Computed values

an extra Sc atom in hydrogenated amorphous silicon carbonitride (SiCN:H) with 39% H, charge +2, mean over cells' lowest sites by DFT-r2SCAN (remark: this method missed its lab check; the glass is a bond-switching model) => nearest-neighbor distance of Sc 2.08 Å